Formula; Space group; System; Method; Remark; net magnetic moment μ [μB/atom]
Mn2CoSi; F-43m; -; vdW-DF2; doubtful; 0.75
BaFeSeO6; C2; moments alternating up-down-up-down; HSE; -; 0.00